Relaxed structures from a DFT study of interstitial Li at the coherent twin boundary on (111) in InP (F-43m); a rotation twin

They can include metastable forms, forms that only their symmetry keeps from distorting, and reference structures, such as a clean host or a free molecule. Many lattices were held, and may come from another functional. Learned potentials proposed many of the starting structures, and made any amorphous part.

A periodic cell with the fault and a point defect at one site (120 In, 1 Li and 120 P atoms, charge +1), relaxed in r2SCAN:
241
Lattice="12.6145 -7.283 0 0 14.566 0 0 0 34.3467" pbc="T T T"
P 6.306 -3.64 2.56
P 10.512 -3.642 2.559
P 4.2 -0.022 2.552
P 8.414 -0.023 2.552
P 2.08 3.649 2.552
P 6.307 3.642 2.595
P 10.533 3.649 2.552
P 0 7.282 2.56
P 4.187 7.299 2.552
P 8.427 7.299 2.552
P 12.613 7.282 2.56
P 2.102 10.925 2.559
In 12.603 -4.861 3.421
In 8.41 -4.842 3.421
In 6.307 -1.217 3.42
In 10.522 -1.221 3.421
In 4.145 2.393 3.378
In 8.469 2.393 3.378
In 2.099 6.071 3.42
In 6.307 6.14 3.378
In 10.515 6.071 3.42
In 0.011 9.705 3.421
In 4.203 9.723 3.421
In 2.092 13.345 3.421
Li 6.308 3.647 5.149
P 2.116 -1.21 5.996
P 6.307 -1.239 5.995
P 10.498 -1.21 5.996
P 0.009 2.44 5.996
P 4.225 2.441 5.996
P 8.389 2.441 5.996
P 12.605 2.44 5.996
P 6.307 6.048 5.996
P 2.079 6.084 5.995
P 10.535 6.084 5.995
P 4.199 9.699 5.997
P 8.415 9.699 5.996
In 10.525 -6.059 6.876
In 8.41 -2.442 6.876
In 12.601 -2.419 6.876
In 6.307 1.145 6.921
In 2.093 1.21 6.874
In 10.522 1.209 6.875
In 4.144 4.893 6.922
In 8.47 4.892 6.922
In 2.089 8.507 6.876
In 6.307 8.511 6.875
In 0.014 12.147 6.876
In 4.204 12.124 6.876
P 10.516 -6.067 9.45
P 4.206 -2.43 9.45
P 8.41 -2.43 9.45
P 12.613 -2.425 9.45
P 2.106 1.216 9.446
P 10.51 1.216 9.446
P 2.1 8.498 9.45
P 6.308 8.495 9.446
P 0.003 12.141 9.45
P 6.308 1.208 9.478
P 4.2 4.86 9.479
P 8.416 4.86 9.479
In 8.413 -4.856 10.312
In 2.106 -1.214 10.312
In 6.308 -1.228 10.325
In 10.51 -1.214 10.312
In 0.001 2.431 10.312
In 4.2 2.425 10.324
In 8.416 2.425 10.324
In 2.09 6.077 10.326
In 6.308 6.077 10.325
In 10.526 6.078 10.325
In 0 9.714 10.312
In 4.203 9.71 10.312
P 8.412 -4.856 12.879
P 2.106 -1.213 12.879
P 6.31 -1.217 12.889
P 10.514 -1.212 12.879
P 0.004 2.428 12.879
P 4.206 2.427 12.888
P 8.413 2.427 12.888
P 2.102 6.071 12.89
P 6.309 6.071 12.889
P 10.517 6.071 12.89
P 0.001 9.711 12.879
P 4.208 9.71 12.879
In 10.515 -3.641 13.739
In 0.006 0.002 13.746
In 4.206 -0.002 13.747
In 8.413 -0.002 13.747
In 2.102 3.642 13.747
In 6.309 3.642 13.747
In 10.517 3.642 13.747
In -0.001 7.285 13.747
In 4.205 7.285 13.747
In 8.414 7.285 13.747
In 2.105 10.925 13.739
In 6.31 10.921 13.746
P 6.31 -3.644 16.315
P 10.515 -3.642 16.309
P 0.004 0 16.315
P 4.207 -0.001 16.315
P 8.413 -0.001 16.315
P 2.105 3.641 16.315
P 6.31 3.641 16.315
P 10.515 3.641 16.315
P 0.001 7.283 16.315
P 4.207 7.283 16.315
P 8.413 7.283 16.315
P 2.105 10.924 16.309
In 10.516 -6.069 17.172
In 4.207 -2.43 17.172
In 8.413 -2.43 17.172
In 2.106 1.213 17.175
In 6.31 1.212 17.173
In 10.514 1.213 17.175
In 0.001 4.855 17.172
In 4.207 4.855 17.173
In 8.413 4.855 17.173
In 2.104 8.497 17.172
In 6.31 8.495 17.175
In 0.004 12.137 17.172
P 10.517 -6.07 19.744
P 4.209 -2.43 19.744
P 8.414 -2.43 19.744
P 2.107 1.213 19.746
P 6.311 1.212 19.745
P 10.516 1.213 19.746
P 0.004 4.854 19.744
P 4.209 4.854 19.745
P 8.414 4.854 19.745
P 2.106 8.496 19.744
P 6.312 8.495 19.746
P 0.005 12.137 19.744
In 8.414 -4.857 20.601
In 2.107 -1.215 20.601
In 6.311 -1.216 20.6
In 10.516 -1.215 20.601
In 0.004 2.426 20.601
In 4.209 2.426 20.601
In 8.413 2.426 20.601
In 2.106 6.068 20.6
In 6.311 6.067 20.601
In 10.517 6.068 20.6
In 0.004 9.709 20.601
In 4.209 9.709 20.601
P 8.414 -4.858 23.175
P 2.107 -1.216 23.174
P 6.312 -1.216 23.173
P 10.517 -1.216 23.175
P 0.005 2.425 23.174
P 4.21 2.425 23.175
P 8.414 2.425 23.175
P 2.107 6.067 23.173
P 6.312 6.066 23.175
P 10.517 6.067 23.173
P 0.004 9.708 23.175
P 4.21 9.708 23.174
In 6.312 -3.643 24.033
In 10.517 -3.644 24.032
In 0.004 -0.003 24.033
In 4.21 -0.002 24.033
In 8.414 -0.003 24.033
In 2.107 3.639 24.033
In 6.312 3.639 24.034
In 10.516 3.639 24.033
In 0.005 7.28 24.033
In 4.209 7.28 24.033
In 8.414 7.28 24.033
In 2.107 10.922 24.032
P 6.31 -3.642 26.616
P 10.515 -3.644 26.615
P 4.208 -0.002 26.616
P 8.412 -0.002 26.616
P 2.106 3.639 26.616
P 6.31 3.639 26.617
P 10.514 3.639 26.616
P 0.004 7.28 26.616
P 4.208 7.28 26.616
P 8.412 7.28 26.616
P 2.105 10.922 26.614
P 0.001 14.563 26.616
In 8.412 -4.857 27.464
In 2.105 -1.216 27.464
In 6.31 -1.215 27.468
In 10.515 -1.216 27.464
In 0.003 2.425 27.464
In 4.208 2.425 27.467
In 8.412 2.425 27.467
In 2.107 6.066 27.468
In 6.31 6.066 27.467
In 10.513 6.066 27.468
In 0.003 9.708 27.464
In 4.208 9.709 27.464
P 6.309 -1.214 30.047
P 10.514 -1.217 30.042
P 0.002 2.425 30.042
P 4.207 2.425 30.047
P 8.412 2.425 30.047
P 2.107 6.065 30.047
P 6.309 6.066 30.047
P 10.512 6.065 30.047
P 0.002 9.708 30.042
P 4.207 9.708 30.042
P 8.412 9.708 30.042
P 2.105 13.349 30.041
In 10.515 -6.071 30.891
In 8.412 -2.431 30.891
In 2.103 1.21 30.891
In 6.31 1.214 30.899
In 10.516 1.21 30.892
In 0.002 4.852 30.891
In 4.21 4.851 30.898
In 8.409 4.851 30.898
In 2.104 8.494 30.891
In 6.309 8.496 30.891
In 0.003 12.136 30.891
In 4.207 12.135 30.891
P 10.516 -6.069 33.471
P 8.41 -2.433 33.471
P 12.612 -2.428 33.471
P 2.101 1.211 33.473
P 6.308 1.213 33.486
P 10.515 1.211 33.473
P 4.205 4.854 33.485
P 8.411 4.854 33.485
P 2.1 8.497 33.471
P 6.308 8.498 33.473
P 0.003 12.138 33.471
P 4.205 12.134 33.471
In 6.308 -3.641 34.326
In 10.513 -3.643 34.325
In 4.2 -0.007 34.317
In 8.415 -0.007 34.317
In 2.096 3.638 34.317
In 6.308 3.641 34.321
In 10.52 3.638 34.317
In 0.002 7.28 34.326
In 4.203 7.289 34.317
In 8.412 7.289 34.317
In 2.103 10.923 34.325
In -0.001 14.564 34.326

A periodic cell with the fault and a point defect at one site (120 In, 1 Li and 120 P atoms, charge +1), relaxed in r2SCAN:
241
Lattice="12.6145 -7.283 0 0 14.566 0 0 0 34.3467" pbc="T T T"
In 10.496 -3.635 0.004
In 4.203 -0.069 0.045
In 8.418 -0.006 0.002
In 12.6 0.01 0.004
In 10.525 3.648 0.004
In 2.041 3.677 0.045
In 6.366 3.677 0.045
In 4.203 7.294 0.002
In 8.42 7.293 0.004
In 12.603 7.278 0.002
In 2.099 10.909 0.004
In 6.308 10.909 0.004
P 10.506 -3.638 2.571
P 0.006 0.005 2.568
P 4.203 -0.005 2.595
P 8.4 0.005 2.568
P 12.608 0.003 2.571
P 2.096 3.645 2.595
P 6.31 3.645 2.595
P 10.514 3.645 2.571
P 4.203 7.275 2.568
P 8.412 7.286 2.571
P 2.101 10.92 2.571
P 6.305 10.92 2.571
In 8.408 -4.855 3.44
In 12.601 -4.855 3.444
In 6.311 -1.224 3.444
In 10.506 -1.211 3.434
In 4.203 2.428 3.441
In 8.42 2.428 3.444
In 12.613 2.428 3.44
In 2.094 6.08 3.444
In 6.312 6.08 3.444
In 10.515 6.072 3.434
In 4.203 9.706 3.434
In 2.095 13.342 3.444
P 8.409 -4.855 6.006
P 12.612 -4.855 6.008
P 6.307 -1.215 6.008
P 10.508 -1.212 6.002
P 4.204 2.428 6.006
P 8.41 2.428 6.008
P 2.101 6.071 6.008
P 6.307 6.071 6.008
P 10.514 6.071 6.002
P -0.001 9.711 6.007
P 4.204 9.708 6.002
P 2.1 13.351 6.008
In 8.41 -2.428 6.874
In 12.611 -2.425 6.87
In 2.101 1.214 6.872
In 6.307 1.214 6.872
In 10.513 1.214 6.874
In 4.204 4.857 6.872
In 8.412 4.857 6.87
In 12.612 4.855 6.874
In 2.102 8.499 6.874
In 6.307 8.499 6.874
In 10.51 8.497 6.874
In 4.204 12.136 6.87
P 10.511 -6.069 9.449
P 4.205 -2.427 9.446
P 8.41 -2.427 9.449
P 2.102 1.215 9.447
P 6.307 1.215 9.447
P 10.512 1.214 9.449
P -0.001 4.856 9.446
P 4.205 4.856 9.447
P 8.41 4.856 9.446
P 2.102 8.498 9.449
P 6.307 8.498 9.449
P -0.001 12.139 9.449
In 8.409 -4.855 10.306
In 2.102 -1.213 10.304
In 6.307 -1.213 10.304
In 10.512 -1.213 10.306
In -0.001 2.429 10.304
In 4.204 2.428 10.305
In 8.409 2.429 10.304
In 2.102 6.07 10.304
In 6.307 6.07 10.304
In 10.511 6.07 10.306
In 0 9.711 10.306
In 4.205 9.712 10.306
P 8.41 -4.855 12.877
P 2.103 -1.213 12.875
P 6.308 -1.213 12.875
P 10.513 -1.213 12.877
P 0.001 2.428 12.875
P 4.205 2.428 12.876
P 8.41 2.428 12.875
P 2.103 6.069 12.875
P 6.308 6.069 12.875
P 10.513 6.069 12.877
P 0.001 9.711 12.877
P 4.206 9.711 12.877
In 6.308 -3.641 13.733
In 10.513 -3.641 13.733
In 0.001 0 13.732
In 4.205 0 13.732
In 8.41 0 13.732
In 2.103 3.642 13.732
In 6.308 3.642 13.732
In 10.512 3.642 13.733
In 0.001 7.283 13.733
In 4.205 7.283 13.732
In 8.41 7.283 13.733
In 2.103 10.925 13.733
P 6.308 -3.642 16.307
P 10.513 -3.641 16.307
P 0.001 0 16.306
P 4.206 0 16.306
P 8.41 0 16.306
P 2.103 3.641 16.306
P 6.308 3.641 16.306
P 10.513 3.642 16.307
P 0.001 7.283 16.307
P 4.206 7.283 16.306
P 8.411 7.283 16.307
P 2.104 10.924 16.307
In 10.513 -6.069 17.16
In 4.206 -2.428 17.16
In 8.41 -2.427 17.16
In 2.103 1.214 17.161
In 6.308 1.214 17.161
In 10.512 1.214 17.16
In 0.001 4.855 17.16
In 4.206 4.855 17.161
In 8.41 4.855 17.16
In 2.103 8.496 17.16
In 6.308 8.496 17.16
In 0.001 12.139 17.16
P 10.514 -6.069 19.737
P 4.206 -2.428 19.737
P 8.409 -2.427 19.737
P 2.103 1.213 19.738
P 6.308 1.213 19.738
P 10.512 1.214 19.737
P 0.001 4.855 19.737
P 4.206 4.855 19.738
P 8.41 4.855 19.737
P 2.103 8.495 19.737
P 6.308 8.495 19.737
P 0.002 12.138 19.737
In 8.41 -4.856 20.587
In 2.104 -1.214 20.59
In 6.307 -1.214 20.59
In 10.512 -1.214 20.587
In 0.001 2.428 20.59
In 4.205 2.427 20.589
In 8.41 2.428 20.59
In 2.103 6.068 20.59
In 6.308 6.068 20.59
In 10.513 6.069 20.587
In 0.001 9.71 20.587
In 4.206 9.71 20.587
P 8.41 -4.856 23.165
P 2.104 -1.214 23.17
P 6.306 -1.214 23.17
P 10.512 -1.214 23.165
P 0.001 2.428 23.17
P 4.205 2.427 23.169
P 8.409 2.428 23.17
P 2.102 6.067 23.17
P 6.308 6.067 23.169
P 10.513 6.069 23.165
P 0 9.71 23.165
P 4.205 9.71 23.165
In 10.511 -3.641 24.019
In 0 -0.001 24.02
In 4.205 0.001 24.025
In 8.41 -0.001 24.02
In 2.104 3.64 24.025
In 6.306 3.64 24.025
In 10.513 3.642 24.019
In -0.001 7.283 24.019
In 4.205 7.283 24.02
In 8.411 7.283 24.019
In 2.103 10.922 24.019
In 6.307 10.922 24.019
P 10.509 -3.64 26.606
P 4.205 -0.001 26.618
P 8.411 -0.001 26.608
P 12.611 0.001 26.606
P 2.101 3.642 26.618
P 6.308 3.642 26.618
P 10.515 3.643 26.606
P 4.205 7.285 26.607
P 8.413 7.284 26.606
P 12.612 7.282 26.608
P 2.102 10.92 26.606
P 6.307 10.921 26.606
In 12.607 -4.857 27.449
In 6.312 -1.22 27.449
In 4.205 2.428 27.448
In 8.417 2.426 27.449
In 2.1 6.076 27.449
In 6.31 6.076 27.449
In 2.098 13.346 27.449
In 8.41 -4.855 27.458
In 10.513 -1.215 27.459
In 10.511 6.068 27.459
In 0 9.711 27.458
In 4.205 9.712 27.458
P 8.409 -4.856 30.038
P 12.591 -4.847 30.03
P 6.311 -1.238 30.03
P 10.512 -1.214 30.039
P 8.431 2.436 30.03
P 2.083 6.085 30.03
P 6.325 6.084 30.03
P 10.51 6.069 30.039
P -0.001 9.711 30.038
P 4.204 9.711 30.039
P 2.097 13.328 30.03
P 4.204 2.428 30.067
In 8.419 -2.435 30.899
In 12.61 -2.426 30.899
In 2.041 1.179 30.852
In 6.366 1.179 30.852
In 10.522 1.208 30.899
In 12.603 4.848 30.899
In 4.204 4.925 30.852
In 8.412 4.857 30.899
In 2.101 8.509 30.899
In 6.307 8.509 30.899
In 10.5 8.491 30.899
In 4.204 12.134 30.899
Li 4.204 2.428 32.616
P 10.519 -6.059 33.475
P 8.395 -2.426 33.475
P 12.588 -2.414 33.474
P 2.121 1.226 33.47
P 6.286 1.226 33.47
P 10.502 1.224 33.475
P 4.203 4.832 33.47
P 8.432 4.87 33.474
P 2.096 8.484 33.475
P 6.31 8.484 33.475
P 0.011 12.141 33.475
P 4.203 12.11 33.474

A periodic cell with the fault and a point defect at one site (120 In, 1 Li and 120 P atoms, charge +1), relaxed in r2SCAN:
241
Lattice="12.6145 -7.283 0 0 14.566 0 0 0 34.3467" pbc="T T T"
P 6.311 -3.64 2.566
P 10.514 -3.641 2.565
P 0.001 0 2.565
P 4.207 0 2.565
P 8.411 -0.002 2.566
P 2.104 3.642 2.565
P 6.309 3.642 2.565
P 10.512 3.643 2.566
P 0.003 7.284 2.566
P 4.205 7.284 2.566
P 8.411 7.282 2.566
P 2.104 10.925 2.565
In 8.413 -4.857 3.416
In 2.104 -1.213 3.415
In 6.309 -1.213 3.42
In 10.516 -1.213 3.416
In 0.002 2.428 3.415
In 4.207 2.428 3.415
In 8.411 2.426 3.416
In 2.104 6.069 3.42
In 6.307 6.07 3.416
In 10.514 6.07 3.42
In 0.001 9.713 3.416
In 4.208 9.713 3.416
P 8.414 -4.859 5.995
P 2.105 -1.213 5.994
P 6.31 -1.214 6.001
P 10.519 -1.213 5.995
P 0.003 2.427 5.994
P 4.206 2.427 5.994
P 8.41 2.424 5.995
P 2.105 6.07 6.001
P 6.306 6.07 5.995
P 10.514 6.069 6.001
P 0 9.714 5.995
P 4.21 9.714 5.995
In 8.418 -2.43 6.841
In 2.105 1.214 6.847
In 10.515 1.214 6.849
In 8.407 4.852 6.842
In 2.105 8.503 6.841
In 6.31 8.497 6.849
In 10.518 -6.067 6.853
In 4.205 -2.425 6.853
In 6.307 1.216 6.853
In 0.003 4.852 6.853
In 4.207 4.852 6.852
In 0.006 12.14 6.852
P 10.52 -6.064 9.444
P 4.199 -2.425 9.444
P 8.425 -2.436 9.428
P 2.104 1.214 9.436
P 6.303 1.219 9.444
P 10.514 1.214 9.438
P 0.001 4.847 9.444
P 4.208 4.847 9.444
P 8.398 4.847 9.428
P 2.104 8.513 9.428
P 6.309 8.496 9.438
P 0.01 12.141 9.444
In 6.32 -1.221 10.244
In 2.104 6.082 10.243
In 10.503 6.063 10.243
In 2.104 -1.203 10.304
In 10.517 -1.212 10.289
In 0.012 2.422 10.304
In 4.197 2.422 10.304
In 8.412 2.424 10.289
In 12.613 2.429 10.289
In 6.306 6.071 10.289
In 4.21 9.712 10.289
In 8.411 9.706 10.288
P 6.404 -1.269 12.828
P 10.418 6.013 12.828
P 2.104 6.18 12.828
P 8.432 -4.868 12.867
P 2.104 -1.168 12.902
P 10.535 -1.226 12.867
P 0.041 2.405 12.902
P 4.167 2.405 12.901
P 8.39 2.415 12.868
P 6.287 6.057 12.868
P 0.002 9.735 12.868
P 4.206 9.735 12.868
In 10.531 -3.652 13.741
In 4.357 -0.087 13.672
In 8.452 0 13.743
In 12.595 0.035 13.743
In 6.291 3.631 13.741
In 10.493 3.605 13.743
In 2.104 3.816 13.672
In 12.464 7.196 13.671
In 4.227 7.318 13.743
In 8.37 7.283 13.743
In 2.104 10.944 13.741
In 6.329 10.888 13.743
Li 2.102 1.214 14.591
P 6.305 -3.638 16.312
P 10.511 -3.64 16.309
P 0.038 0.021 16.278
P 4.17 0.021 16.278
P 8.406 0.001 16.312
P 2.104 3.6 16.278
P 6.311 3.643 16.308
P 10.517 3.645 16.312
P 0.003 7.277 16.312
P 4.205 7.278 16.312
P 8.416 7.284 16.312
P 2.104 10.922 16.308
In 10.525 -6.066 17.162
In 4.198 -2.42 17.162
In 8.409 -2.427 17.176
In 6.298 1.217 17.162
In 10.513 1.213 17.179
In 0.004 4.844 17.162
In 4.204 4.844 17.163
In 8.413 4.856 17.176
In 2.104 8.494 17.176
In 6.309 8.496 17.179
In 0.01 12.146 17.162
In 2.104 1.214 17.356
P 4.21 -2.424 19.734
P 8.412 -2.429 19.744
P 6.307 1.209 19.734
P 10.514 1.214 19.746
P 0.006 4.856 19.734
P 4.201 4.856 19.734
P 8.41 4.854 19.744
P 12.612 4.859 19.734
P 2.104 8.498 19.744
P 6.309 8.496 19.746
P 10.515 8.492 19.734
P 2.104 1.213 19.863
In 8.412 -4.857 20.603
In 12.582 -4.836 20.634
In 6.311 -1.215 20.61
In 10.515 -1.215 20.603
In 4.24 2.447 20.634
In 8.41 2.426 20.603
In 2.104 6.071 20.61
In 6.307 6.068 20.603
In 10.511 6.068 20.61
In 0.001 9.712 20.603
In 4.207 9.712 20.603
In 2.104 13.312 20.634
P 8.412 -4.856 23.173
P 12.61 -4.853 23.195
P 6.31 -1.215 23.177
P 10.514 -1.215 23.173
P 4.211 2.43 23.195
P 8.409 2.427 23.173
P 2.104 6.07 23.177
P 6.307 6.068 23.173
P 10.512 6.068 23.177
P 0.002 9.712 23.173
P 4.206 9.712 23.173
P 2.104 13.346 23.195
In 6.309 -3.644 24.041
In 4.21 -0.003 24.048
In 8.413 0 24.041
In 2.103 3.645 24.048
In 10.512 3.639 24.041
In 0 7.284 24.041
In 4.207 7.284 24.041
In 8.409 7.283 24.041
In 12.612 7.28 24.048
In 10.506 -3.638 24.052
In 6.315 3.645 24.052
In 2.104 10.916 24.052
P 6.308 -3.642 26.618
P 10.511 -3.64 26.626
P 0.001 -0.001 26.624
P 4.207 -0.001 26.623
P 8.411 0 26.618
P 2.104 3.641 26.624
P 6.311 3.642 26.626
P 10.513 3.641 26.618
P 0.001 7.283 26.618
P 4.206 7.283 26.618
P 8.41 7.283 26.618
P 2.104 10.922 26.626
In 8.409 -4.856 27.479
In 2.104 -1.215 27.479
In 6.31 -1.215 27.477
In 10.513 -1.212 27.479
In 0.001 2.428 27.479
In 4.207 2.428 27.479
In 8.413 2.427 27.479
In 2.104 6.07 27.477
In 6.309 6.071 27.479
In 10.512 6.068 27.477
In 0 9.709 27.479
In 4.208 9.709 27.479
P 6.309 -1.214 30.049
P 2.103 6.07 30.049
P 10.512 6.069 30.049
P 8.41 -4.856 30.051
P 2.104 -1.214 30.051
P 10.513 -1.213 30.051
P 0.001 2.427 30.051
P 4.206 2.427 30.051
P 8.412 2.427 30.05
P 6.308 6.07 30.051
P 0 9.71 30.05
P 4.207 9.71 30.051
In 10.513 -6.07 30.906
In 4.207 -2.428 30.906
In 8.411 -2.428 30.906
In 2.104 1.214 30.907
In 6.309 1.213 30.906
In 10.513 1.214 30.909
In 0.001 4.856 30.906
In 4.206 4.856 30.906
In 8.41 4.855 30.906
In 2.104 8.497 30.906
In 6.309 8.497 30.909
In 0.001 12.138 30.906
P 10.513 -6.069 33.481
P 4.207 -2.427 33.481
P 8.411 -2.428 33.48
P 2.104 1.214 33.482
P 6.309 1.214 33.481
P 10.513 1.214 33.483
P 0.002 4.856 33.481
P 4.206 4.856 33.481
P 8.411 4.856 33.48
P 2.104 8.497 33.48
P 6.309 8.497 33.483
P 0.001 12.139 33.481
In 6.309 -3.64 34.335
In 10.514 -3.641 34.334
In 0.001 0 34.334
In 4.207 0 34.334
In 8.411 0 34.335
In 2.104 3.642 34.334
In 6.309 3.642 34.334
In 10.513 3.643 34.335
In 0.002 7.284 34.335
In 4.206 7.284 34.335
In 8.412 7.283 34.335
In 2.104 10.925 34.334

A periodic cell with the fault and a point defect at one site (120 In, 1 Li and 120 P atoms, charge +1), relaxed in r2SCAN:
241
Lattice="12.6145 -7.283 0 0 14.566 0 0 0 34.3467" pbc="T T T"
P 6.301 -3.637 2.553
P 10.517 -3.642 2.562
P 0.001 0 2.563
P 4.204 -0.003 2.563
P 8.411 0 2.559
P 2.1 3.641 2.563
P 6.316 3.645 2.553
P 10.512 3.645 2.562
P 0.002 7.275 2.553
P 4.206 7.283 2.559
P 8.413 7.28 2.562
P 2.105 10.928 2.562
In 8.405 -4.852 3.384
In 2.1 -1.212 3.417
In 6.31 -1.212 3.41
In 10.512 -1.213 3.41
In 0.001 2.424 3.417
In 4.212 2.431 3.385
In 8.412 2.426 3.41
In 2.106 6.07 3.41
In 6.307 6.07 3.41
In 10.517 6.071 3.417
In 0.002 9.704 3.384
In 4.206 9.709 3.41
P 8.361 -4.827 5.968
P 2.09 -1.206 6.009
P 6.301 -1.21 5.99
P 10.514 -1.222 5.99
P 0.001 2.412 6.009
P 8.418 2.432 5.99
P 4.255 2.456 5.969
P 2.104 6.061 5.99
P 6.316 6.073 5.99
P 10.527 6.077 6.009
P 0.002 9.653 5.968
P 4.199 9.715 5.99
In 10.436 -6.025 6.8
In 2.18 1.258 6.8
In 0.001 12.049 6.801
In 4.203 -2.426 6.855
In 8.405 -2.409 6.858
In 6.328 1.21 6.858
In 10.501 1.2 6.858
In 0.002 4.852 6.855
In 4.213 4.874 6.858
In 8.414 4.857 6.854
In 2.117 8.483 6.858
In 6.29 8.493 6.858
Li 0 0 8.501
P 10.538 -6.084 9.426
P 4.23 -2.441 9.437
P 8.424 -2.43 9.439
P 2.077 1.199 9.426
P 6.299 1.203 9.439
P 10.508 1.227 9.439
P 8.386 4.841 9.437
P 0.001 4.884 9.437
P 4.192 4.853 9.439
P 2.108 8.51 9.439
P 6.317 8.486 9.439
P 0.001 12.168 9.426
In 8.405 -4.852 10.305
In 2.162 -1.248 10.349
In 6.322 -1.22 10.312
In 10.512 -1.198 10.312
In 4.21 2.43 10.305
In 8.398 2.419 10.312
In 0 2.495 10.349
In 10.454 6.035 10.349
In 2.104 6.084 10.312
In 6.294 6.063 10.312
In 0.001 9.705 10.306
In 4.218 9.702 10.312
P 8.419 -4.86 12.872
P 2.107 -1.215 12.9
P 6.312 -1.216 12.879
P 10.513 -1.207 12.879
P 0 2.433 12.9
P 4.196 2.423 12.871
P 8.405 2.426 12.879
P 2.103 6.075 12.879
P 6.303 6.067 12.879
P 10.508 6.068 12.9
P 0 9.722 12.872
P 4.21 9.709 12.879
In 6.313 -3.644 13.74
In 10.507 -3.631 13.75
In 0 0.001 13.748
In 4.216 0 13.75
In 8.41 0.001 13.748
In 6.302 3.639 13.74
In 10.506 3.633 13.75
In 2.108 3.652 13.75
In 0 7.29 13.74
In 4.205 7.284 13.748
In 8.398 7.283 13.75
In 2.109 10.915 13.75
P 6.31 -3.643 16.308
P 10.511 -3.64 16.315
P -0.001 0.001 16.314
P 4.206 0.001 16.315
P 8.409 0.001 16.315
P 2.103 3.643 16.315
P 6.304 3.64 16.308
P 10.511 3.641 16.315
P 0 7.287 16.308
P 4.204 7.284 16.315
P 8.408 7.284 16.315
P 2.103 10.924 16.315
In 10.51 -6.068 17.175
In 4.208 -2.429 17.173
In 8.408 -2.427 17.177
In 2.103 1.215 17.175
In 6.308 1.215 17.177
In 10.511 1.213 17.177
In -0.001 4.86 17.173
In 4.205 4.856 17.177
In 8.406 4.854 17.173
In 2.102 8.496 17.177
In 6.305 8.498 17.177
In -0.001 12.138 17.175
P 10.511 -6.069 19.744
P 4.205 -2.428 19.742
P 8.408 -2.428 19.746
P 2.102 1.214 19.744
P 6.306 1.214 19.746
P 10.511 1.214 19.746
P -0.001 4.857 19.742
P 4.204 4.855 19.746
P 8.408 4.855 19.742
P 2.101 8.497 19.746
P 6.306 8.497 19.746
P -0.001 12.138 19.744
In 8.409 -4.855 20.605
In 2.102 -1.214 20.602
In 6.306 -1.214 20.605
In 10.511 -1.214 20.605
In -0.001 2.429 20.602
In 4.204 2.428 20.605
In 8.409 2.428 20.605
In 2.101 6.069 20.605
In 6.306 6.069 20.605
In 10.51 6.069 20.602
In -0.001 9.711 20.605
In 4.204 9.711 20.605
P 8.409 -4.855 23.176
P 2.102 -1.214 23.174
P 6.306 -1.214 23.176
P 10.512 -1.214 23.176
P -0.001 2.428 23.174
P 4.204 2.427 23.176
P 8.409 2.428 23.176
P 2.101 6.069 23.176
P 6.307 6.069 23.176
P 10.511 6.069 23.174
P -0.001 9.711 23.176
P 4.204 9.711 23.176
In 6.307 -3.642 24.037
In 10.511 -3.642 24.037
In -0.001 0 24.034
In 4.204 0 24.037
In 8.409 0 24.036
In 2.101 3.641 24.037
In 6.306 3.641 24.037
In 10.511 3.642 24.037
In -0.001 7.283 24.037
In 4.204 7.283 24.036
In 8.409 7.283 24.037
In 2.102 10.925 24.037
P 6.307 -3.642 26.618
P 10.512 -3.642 26.617
P 0 0 26.614
P 4.205 0 26.617
P 8.41 0 26.617
P 2.102 3.641 26.617
P 6.307 3.641 26.618
P 10.512 3.641 26.617
P 0 7.283 26.618
P 4.205 7.283 26.617
P 8.409 7.283 26.617
P 2.102 10.924 26.617
In 8.41 -4.856 27.47
In 2.102 -1.214 27.469
In 6.308 -1.214 27.47
In 10.512 -1.214 27.47
In 0 2.427 27.469
In 4.205 2.427 27.47
In 8.41 2.427 27.47
In 2.103 6.069 27.47
In 6.307 6.069 27.47
In 10.513 6.069 27.469
In 0 9.711 27.47
In 4.205 9.71 27.47
P 8.41 -4.856 30.046
P 2.102 -1.214 30.045
P 6.308 -1.215 30.046
P 10.512 -1.213 30.045
P 0 2.426 30.044
P 4.205 2.427 30.046
P 8.409 2.427 30.045
P 2.103 6.07 30.045
P 6.307 6.068 30.046
P 10.513 6.069 30.044
P 0 9.711 30.046
P 4.206 9.71 30.045
In 10.513 -6.069 30.898
In 4.205 -2.428 30.894
In 8.411 -2.428 30.898
In 2.103 1.213 30.898
In 6.307 1.213 30.898
In 10.512 1.214 30.898
In 0 4.854 30.894
In 4.204 4.855 30.898
In 8.411 4.855 30.894
In 2.103 8.497 30.898
In 6.308 8.496 30.898
In 0 12.138 30.897
P 10.513 -6.069 33.477
P 4.204 -2.427 33.472
P 8.412 -2.428 33.477
P 2.103 1.213 33.477
P 6.307 1.213 33.477
P 10.513 1.215 33.477
P 0.001 4.854 33.472
P 4.204 4.855 33.477
P 8.412 4.856 33.472
P 2.103 8.498 33.477
P 6.309 8.496 33.477
P 0.001 12.139 33.477
In 6.306 -3.64 34.32
In 10.515 -3.642 34.326
In 0.001 0 34.326
In 4.204 -0.002 34.326
In 8.411 0 34.325
In 2.101 3.641 34.326
In 6.31 3.643 34.32
In 10.512 3.643 34.326
In 0.001 7.281 34.32
In 4.206 7.283 34.325
In 8.412 7.281 34.326
In 2.104 10.926 34.326
